Calculated properties

r²SCAN + SOC predicts that C6H15BrN2O4 (P21, No. 4) has a r2SCAN+SOC band gap of 5.44 eV.